We ran PBE0-D3(BJ) on the gas-phase reaction HfEt(OMe)3 → HfH(OMe)3 + C2H4 (remark: not checked against measurements) and found that its Δ‡H at 298 K (one step) is 149.0 kJ mol⁻¹ and its one-step activation entropy at 298 K and 1 bar is -11 J/(mol K).
When an ordered monolayer of the thiol C2H6S (R-SH → RS* + ½ H2, R = ethyl) on bare Cu(100) (5.26 molecules per nm², 2 per cell) is calculated with BEEF-vdW on rev-vdW-DF2 geometries (remark: not checked against measurements), the work function of the surface without the monolayer is 4.74 eV.
We ran DLPNO-CCSD(T)/CBS//B3LYP-D4 plus ωB97M-V/SMD solvation on the aqueous oxidation of the Si-Si bond of SiH3-SiH3 (a cluster model of silicon) by H2O2 with H3O⁺ (concerted oxidation pathway, 3 extra explicit waters, 1 mol L⁻¹ pre-associated etchant) (remark: this method missed its lab check) and found that its overall free-energy barrier ΔG‡ (25 °C, largest climb from the reactants or any earlier minimum) is 126.4 kJ mol⁻¹ and its log10(k_Eyring/s⁻¹) per bond at 25 °C with 1 mol/L pre-associated etchant is -9.4.
When the reaction Ti(N(CH3)2)(Cp)* → Ti(N(CH3)2)* + (Cp)* on Si-terminated TiSi(210) (axes b < c < a) is calculated with optB88-vdW//rev-vdW-DF2 (remark: this method puts whole depositions too far uphill), the reaction energy E_rxn, non-interacting separate adsorbates is 1.38 eV.
We ran ωB97M-V//ωB97X-D3(BJ) on the gas-phase dissociation MoO2Cl(OMe)⁻ → MoO2(OMe) + Cl⁻ (remark: not checked against measurements) and found that its ΔE_diss(0 K) is 2.70 eV.
When gaseous W(O)Me2⁻ (doublet, anion of: dimethyloxotungsten) is calculated with PBE0-D3(BJ)//ωB97X-D3(BJ), the ΔE_elec (quartet − doublet) is 0.34 eV.
When rearranged amorphous SiO2 with free OH groups after adsorption of 2.8 HF/nm² (1.45 nm² supercell) is calculated with r2SCAN+rVV10 (remark: a rebuilt layer, which a real surface needn't reach; one patch of a glass that a learned potential made), the highest occupied state of the slab's upper half relative to the vacuum level is -8.59 eV and the vacuum-referenced CBM projected on the upper half of the slab is -2.21 eV.
We ran transition-state theory on r2SCAN+rVV10 (no better than guessing on published processes) on the initial uptake of tricarbonyl(trimethylenemethane)ruthenium after the inhibitor aniline (100 Pa; a full layer wherever it stays) on bare TiN(100) versus amorphous SiO2 with 4.1 OH per nm² (precursor at 10 Pa) (remark: this method missed its lab check on sticking probabilities; first steps on ideal surfaces, not a film's selectivity; one patch of a glass that a learned potential made; the limits are for a further step that takes 1 s or no time; the reference surface relaxed to a lower form; the slab has a lower form; this approach missed its lab check on selectivity; uptake on TiN(100) is rough) and found that its lower end of the estimated range of log10 of the TiN(100) versus SiO2 uptake-rate ratio at 250 °C is -39.6, its lower end of the estimated range of log10 of the TiN(100) versus SiO2 uptake-rate ratio at 350 °C is -33.3, its upper limit of lg(R_TiN(100)/R_SiO2) at T = 250 °C is -38.1 and its upper limit of lg(R_TiN(100)/R_SiO2) at T = 350 °C is -30.1.
We ran DFT (PBEsol) on diffusion of the interstitial O along the Σ3 (112)[1-10] symmetric tilt grain boundary in CsCl-type NiAl (remark: not checked against measurements) and found that its segregation energy referenced to the identical defect in bulk NiAl (negative values favor segregation) is -0.95 eV.
We ran LAK on r2SCAN geometries on an O atom (bonded to 1 In, 1 Ga and 1 Zn; 2.95 Å from the defect) at interstitial H (charge +1; as a hydroxyl; nearest metals Ga at 2.7 Å, In at 2.8 Å, In at 2.8 Å, In at 2.8 Å and Zn at 2.9 Å) in amorphous multicomponent oxide with In, Ga and Zn cations in a mole ratio of 3:1:2 (remark: such values missed their lab check; a learned potential made the glass; includes a lasting rearrangement of the glass) and found that its ¹⁷O C_Q is 4.72 MHz.
When P on Be's site in wurtzite BeO (P63mc) (charge +3, no free-carrier scattering, 1e20 defects/cm³) is calculated with r2SCAN + T-matrix and Boltzmann transport (remark: this method missed its lab check on dopants that give free carriers; the defect's scattering is probably a little low), the κ_L (⊥ c, 300 K) is 143 W/(m K) and the lattice contribution to the thermal conductivity in the c direction at 300 K is 144 W/(m K).
When the reaction CCO* → CO* + C* on Mo(110) is calculated with r2SCAN+rVV10//rev-vdW-DF2 (remark: not checked against measurements), the reaction energy E_rxn, non-interacting separate adsorbates is -0.37 eV.